Computed values

According to r²SCAN+rVV10, Im-3m Li(110) on Pm-3m VTc(110) has a work of separation of 2.26 J/m², a smallest cross-interface atomic separation of 2.77 Å and a contact potential difference Φ(Li) − Φ(VTc) of -1.58 eV.
According to r²SCAN+rVV10, a β-BeO2H2(011)/cubic LiBr(100) stack has a work of separation of 0.429 J/m², a smallest cross-interface atomic separation of 1.89 Å and an interfacial dipole of -0.708 eV.
At the r²SCAN+rVV10 level, a monoclinic PbTi3O7(101)/rhombohedral RbDyS2(11-20) stack shows a work of separation of 0.843 J/m², a smallest cross-interface atomic separation of 2.24 Å and an interfacial dipole of 0.673 eV.
At the r²SCAN+rVV10 level, a tetragonal BaNb7O9(001)/hexagonal SrAgP(10-10) stack (remark: this method failed a lab check: work of separation) shows a work of separation of 0.775 J/m².